Compound  Symmetry  Case  Method  Result  measured
In3GaN2As2  No. 115  substitutional Sn impurity at the As site (Sn(As)) (site 2 of 3), 12.5% Sn substitution  r²SCAN  near-Fermi-level density of states (DOS, window half-width ≈ 0.4 eV) 0.189 states/eV per atom  -
ScSbSTe2  No. 160  2D slab, N = 2 layers  PBE+D3(BJ)  cleaving energy 0.84 J/m^2  -
KLiZnS2 (100)  No. 119  film thickness 7.8 Å  PBE0@PBE  ionization potential 6.57 eV  -
ZnCd2Se2Te  No. 156  -  HSE06@PBE  theoretical max. energy gap near EF 1.315 eV; theoretical occupied-unoccupied gap 1.315 eV  -
PdNi2  No. 164  -  PET-OMat-S (machine-learned potential)  lowest ω_opt(Γ) (< 0 if imaginary) 96.03 1/cm  -
CsCl-type LuAu (110)  -  film thickness 12.3 Å  GGA-PBEsol  theoretical band gap 0.00 eV  bulk LuAu (CsCl type, Pm-3m): band gap = 0 eV (a metal, no gap)
SiGe3 (010)  No. 44  H-capped slab of thickness 6.5 Å  DFT-LDA  ionization potential 4.57 eV  -
1T-HfSe2  -  2D slab, thickness 1 layer  r²SCAN  E_vac − E_CBM 4.96 eV  -
NiAs-type CrSb (11-20)  -  film thickness 5.9 Å  MACE-MPA-0 (machine-learned potential)  surface energy per unit area 0.99 J/m^2  -
SnSSe  No. 74  -  r²SCAN  atomic volume 25.4 Å3/atom  -
beta-Sn3N4  P63/m  (0001) surface, 5.2 Å film  GGA-PBE  electron work function 5.68 eV  -
HfZrS4  No. 12  2D slab, N = 2 layers  r2SCAN+D3(BJ)  mean nearest-neighbor separation 2.543 Å; distance between the outermost atomic planes 8.779 Å; average interlayer distance d 5.882 Å  -